Simulation summary

| Formula | Symmetry | Theory | Result |
|---|---|---|---|
| CrSn2O6 | Pmn21 | r2SCAN+U+rVV10 | formation energy -1.98 eV/atom |
| monoclinic Zn₄HgSe₅ | C2 | r2SCAN+rVV10 | density ρ 6.03 g/cm^3; energy above the convex hull of competing phases 12 meV per atom; energy of cohesion 2.80 eV/atom |
| orthorhombic PtGeSe | Pmn2₁ | r2SCAN+rVV10 | formation energy -0.59 eV/atom |
| monoclinic SiTeO₅ | P2₁ | r2SCAN+rVV10 | magnetization M 0.00 μB per atom |